formula & symmetry & theory & result \\
\hline
Pa₃CeK₃Se₈ & R3̄m & r2SCAN+rVV10 & electrons per atom (filled shells, K 3p) 6.0; band centre from the Fermi level (filled shells, K 3p) -15.16 eV; electrons per atom (filled shells, Ce 5d) 1.8; electrons per atom (filled shells, Ce 4f) 1.2; band centre from the Fermi level (filled shells, Ce 4f) -0.78 eV; electrons per atom (filled shells, Pa 6d) 2.4 \\
RhCr₃V₄ & P4/mmm & r²SCAN & mean Bader charge (V) 0.65 e; mean Bader charge (Cr) -0.29 e; mean Bader charge (Rh) -1.74 e \\
BiCr3(BO3)4 & R32 & r2SCAN+U & electrons per atom (filled shells, B 2p) 1.0; band centre from the valence band top (filled shells, B 2p) -5.73 eV; electrons per atom (filled shells, O 2p) 5.0; band centre from the valence band top (filled shells, O 2p) -4.11 eV \\
SnIr₂La₄ & Cmcm & r²SCAN & formation energy -0.8 eV per atom \\
Al₂GaAg & R3̄m & r²SCAN & field gradient Vzz (Al) -0.97 ×10²¹ V/m²; field gradient's asymmetry (Al) 0.00; quadrupole coupling size (Al) 3.43 MHz; highest NQR line (Al) 1.03 MHz \\
La₂Ca₃Sb₃O₁₄ & C2/m & HSE & sizes of the largest moments within atomic spheres (O) 0.30 μB \\
C₁₈H₁₂CuIN₆S₂ & P1̄ & r2SCAN+rVV10 & quadrupole coupling size (I) 452 MHz; highest NQR line (I) 128 MHz \\
BaAlNbO5 & C2/c & r²SCAN & r2SCAN gap without the coupling 3.47 eV \\
AuPdCaSi₂ & I4̄m2 & r²SCAN & states at the Fermi level per eV per atom of its element (Ca 3d) 0.34; states at the Fermi level per eV per atom of its element (Pd 4d) 0.30; states at the Fermi level per eV per atom of its element (Au 5d) 0.14; states at the Fermi level per eV per atom of its element (Si 3p) 0.42 \\
X2-Lu2SiO5 & C2/c & r²SCAN & electron mass (at 14° from c) 0.48 m_e; electron mass (along b) 0.49 m_e; electron mass (at 14° from the normal to the bc plane) 0.49 m_e \\
Au₃CuY₂Si₄ & P4̄m2 & r²SCAN & absorption of a small sphere in water (400 to 700 nm) 13 μm²/μm³; absorption of a small sphere in water (700 to 1350 nm) 5.3 μm²/μm³ \\
C8H6ClNO4 & P-1 & r2SCAN+rVV10 shifted to the HSE06 gap & refractive index at long wavelengths 1.79; electronic permittivity 3.22; refractive index at 589 nm 1.85; birefringence at long wavelengths 0.414; birefringence at 589 nm 0.473; Abbe number 19 \\
Ni₆NbMg & P4/mmm & r²SCAN & volume 12 Å³ per atom \\
Al₃Cu₃ZrSc₂ & Amm2 & r²SCAN & mean Bader basin volume (Sc) 11.4 Å³; mean Bader basin volume (Zr) 15.6 Å³; mean Bader basin volume (Cu) 23.8 Å³; mean Bader basin volume (Al) 13.0 Å³ \\
GaMgSc & P6₃/mmc & r²SCAN & volume 20 Å³ per atom \\
HfCr5P3 & P21/m & r²SCAN & nearest neighbours (Cr–P) 2.31 Å; nearest neighbours (Hf–P) 2.76 Å \\